DFT results

At the DFT-PBE level, hexagonal VIrAl in P63/mmc, no. 194 shows a volume of 14.1 Å³ per atom.